Relaxed structures from a DFT study of the aqueous cleavage of the Ga-N bond of GaF2(H2O)-NHGa(OH)2(H2O) (a cluster model of GaN) by HF with H3O⁺; 3 further explicit waters, its parts already together

They can include metastable forms and fragments. Learned potentials proposed many of the starting structures.

The reactants' complex (3 F, 2 Ga, 17 H, 1 N and 8 O atoms, charge +1, singlet), relaxed in B3LYP-D4 in a continuum of water:
31
pbc="F F F"
O 0.862 2.399 0.576
Ga 1.246 0.399 0.939
O 2.732 0.859 1.903
O 1.478 0.273 -0.988
N -0.538 0.118 1.733
Ga -1.874 -0.931 0.747
O -2.918 0.8 0.355
F -3.386 -1.612 1.492
F -0.877 -2.545 0.984
F -0.56 0.599 -2.4
O 1.567 -1.663 1.083
O -1.731 -1.187 -1.181
O 2.722 -2.089 -1.372
O -1.345 2.518 -0.884
H 0.787 2.937 1.381
H 3.157 0.077 2.285
H 1.918 -0.566 -1.285
H 0.665 0.427 -1.585
H -0.932 1.03 1.981
H -2.404 1.521 -0.118
H -3.743 0.674 -0.142
H -0.383 -0.368 2.624
H 0.027 2.561 0.046
H 2.084 -2.008 0.317
H 0.695 -2.145 1.058
H -1.273 -0.432 -1.728
H -1.271 -2.015 -1.402
H 3.677 -2.082 -1.545
H 2.355 -2.768 -1.96
H -1.071 1.892 -1.611
H -1.668 3.33 -1.304

The products' complex (3 F, 2 Ga, 17 H, 1 N and 8 O atoms, charge +1, singlet), relaxed in B3LYP-D4 in a continuum of water:
31
pbc="F F F"
O -0.817 1.04 1.291
Ga -1.942 -0.098 0.389
O -3.604 0.583 0.085
O -1.14 -0.588 -1.31
N -1.886 -1.802 1.387
Ga 2.159 0.79 -0.866
O 1.838 2.746 -0.353
F 0.746 1.047 -2.043
F 3.914 1.253 -1.044
F 2.469 -0.95 -1.511
O 1.005 -2.327 1.334
O 0.485 -2.626 -1.32
O -0.686 3.53 0.058
O 1.562 0.23 0.876
H -0.864 1.954 0.933
H -4.121 0.025 -0.516
H -0.498 0.097 -1.65
H -0.617 -1.454 -1.328
H -2.346 -2.567 0.882
H -2.349 -1.717 2.298
H 0.9 3.05 -0.199
H 2.369 3.077 0.39
H 0.895 -2.709 0.433
H 1.482 -0.758 1.03
H -0.903 -2.084 1.554
H 0.439 -3.338 -1.976
H 1.29 -2.085 -1.53
H -1.217 3.629 -0.749
H -0.788 4.366 0.541
H 0.622 0.605 1.097
H 1.601 -2.92 1.816

An intermediate (3 F, 2 Ga, 17 H, 1 N and 8 O atoms, charge +1, singlet), relaxed in B3LYP-D4 in a continuum of water:
31
pbc="F F F"
O -0.334 -2.833 0.278
Ga 0.988 -1.261 0.741
O 2.149 -2.378 1.61
O -0.421 -0.391 1.747
N 0.929 -0.826 -1.176
Ga -0.672 0.041 -1.931
O 0.532 1.687 -2.386
F -1.034 -0.139 -3.707
F -1.785 -1.45 -1.409
F -1.809 1.203 -1.054
O -2.87 -1.008 1.063
O 2.206 0.314 1.221
O -0.8 2.171 1.188
O 1.532 2.529 -0.063
H -1.011 -2.496 -0.364
H 1.886 -3.305 1.518
H -0.47 0.607 1.654
H -1.362 -0.708 1.546
H 1.046 -1.708 -1.689
H 0.062 2.4 -2.848
H 0.942 2.101 -1.573
H 1.753 -0.265 -1.412
H -3.221 -1.848 1.397
H -0.823 -3.207 1.029
H -2.691 -1.162 0.11
H 2.063 1.174 0.726
H 3.152 0.103 1.161
H -1.368 2.722 1.747
H -1.322 1.943 0.38
H 2.048 3.345 0.027
H 0.704 2.649 0.467

The products' complex (3 F, 2 Ga, 17 H, 1 N and 8 O atoms, charge +1, singlet), relaxed in B3LYP-D4 in a continuum of water:
31
pbc="F F F"
O -1.169 0.464 -1.326
Ga -1.717 -0.731 -0.011
O -2.578 0.788 1.13
O -0.762 -2.256 -1.046
N -3.486 -1.62 -0.226
Ga 2.641 -0.192 -0.31
O -0.491 2.366 1.561
F 1.72 -1.818 -0.658
F 3.74 -0.319 -1.816
F 3.852 -0.933 0.897
O 3.514 1.684 0.165
O -0.7 -1.155 1.492
O 1.352 0.905 -1.42
O 1.401 0.263 1.259
H -1.58 1.334 -1.214
H -1.851 1.454 1.332
H -0.944 -2.269 -2
H 0.23 -2.121 -0.948
H -4.22 -0.956 -0.496
H -3.786 -2.057 0.653
H 0.26 1.76 1.383
H -0.421 3.06 0.888
H 3.264 2.395 -0.45
H 1.902 0.246 2.09
H -3.464 -2.358 -0.938
H -0.447 -2.09 1.502
H 0.594 -0.366 1.388
H 1.6 0.862 -2.357
H 0.346 0.707 -1.371
H -3.284 1.287 0.687
H 4.485 1.666 0.162
